Calculations on a K_{i} center in Ga3AlP4 in P-43m (an ordered alloy) with DD-RSH-CAM yield a d_NN(K–Al) at q = +1 of 2.63 angstrom.